{"formula": "AlSn₂NbO₆", "sg": "R3, No. 146", "xc": "TASK", "calculated energy difference ΔE_g between the smallest direct and fundamental band gaps in TASK [eV]": 0.32}
{"formula": "Ba3La4O9", "sg": "R3", "xc": "TASK", "calculated energy difference ΔE_g between the smallest direct and fundamental band gaps in TASK [eV]": 0.00}
{"formula": "RbBaTiTaO₆", "sg": "R3m, No. 160", "xc": "TASK", "calculated energy difference ΔE_g between the smallest direct and fundamental band gaps in TASK [eV]": 0.00}
{"formula": "Th₃N₄", "sg": "I4̄3d, No. 220", "xc": "TASK", "calculated energy difference ΔE_g between the smallest direct and fundamental band gaps in TASK [eV]": 0.00}
{"formula": "LiZnPSe₄", "sg": "I4̄, No. 82", "xc": "TASK", "calculated energy difference ΔE_g between the smallest direct and fundamental band gaps in TASK [eV]": 0.41}
{"formula": "MgCdInAsSe₂", "sg": "P6₃mc, No. 186", "xc": "TASK", "calculated energy difference ΔE_g between the smallest direct and fundamental band gaps in TASK [eV]": 0.00}
{"formula": "ordered Sc₀.₂₅Ga₀.₇₅N", "sg": "Cm, No. 8", "xc": "TASK", "calculated energy difference ΔE_g between the smallest direct and fundamental band gaps in TASK [eV]": 0.09}
{"formula": "Mg₆PN₃", "sg": "Ia3̄, No. 206", "xc": "TASK", "calculated energy difference ΔE_g between the smallest direct and fundamental band gaps in TASK [eV]": 0.04}